Compound	Space group	System	Functional	Remark	Result
monoclinic zinc tungstate	-	+2.4% uniaxial strain along [001]	DD-r2SCANH	-	calculated minimum direct energy gap 5.021 eV
ScSnTe3	P-31m	-	QSGW	-	calculated minimum direct energy gap 1.516 eV
Lu2Mn3NiGa4	C222	-	HSE06	not the ground state; doubtful; without LO-TO splitting	ω_max(Γ) 276 cm^-1
Zr2V3Mn	R-3m	-	RPA@r2SCAN	-	formation enthalpy -0.13 eV atom⁻¹
BaYTe2	R-3m	-	MACE-MPA-0 (machine-learned potential)	-	formation enthalpy -1.56 eV atom⁻¹
IrPdCuGa	F-43m	-2% biaxial strain in the (001) plane	rev-vdW-DF2	-	softest optical mode frequency at q = 0 (negative if unstable) 127.5 cm^-1
ScCu4Al	F-43m	-	PBEsol	-	ν (Hill average) 0.293; aggregate compressional wave velocity VP 5.777 km s⁻¹; vt (polycrystal) 3.124 km s⁻¹; elastic Debye temperature θD 436.4 K
In2Al3As5	I-4m2	-	PBEsol	-	formation enthalpy -0.33 eV atom⁻¹
silver aluminum telluride (AgAlTe2)	P-4m2	-	PBEsol	-	electron band mass 0.09 m0
SrMg2AuGa	I4mm	-	MS2	-	volume 23.9 A^3/atom
Ta3Rh5	Amm2	-	PET-MAD-S 1.6 (machine-learned potential)	-	softest optical mode frequency at q = 0 (negative if unstable) 63.43 cm^-1
TiWSi4	F222	-	HSE06	-	volume 13.6 A^3/atom
HfTiAg	P4/nmm	-	HSE06	-	volume 18.8 A^3/atom
NbZrS2Te2	Cm	-	r2SCAN+D3(BJ)	-	electronic DOS in a window of about ±0.2 eV centered on the Fermi energy 0.471 states/eV per atom
MgGa2Se4	I-4	-	PBEsol	-	direction-averaged hole mass mh (harmonic mean) 0.379 m0; arithmetic mean of the Voigt and Reuss shear moduli 19.11 GPa; Young's modulus (Voigt–Reuss–Hill average) 48.63 GPa; C11 50.96 GPa; C12 22.06 GPa
Mo2TiS3Se3	R3	on the lattice of Zr2TiS3Se3	HSEsol	-	calculated electronic band gap 0.00 eV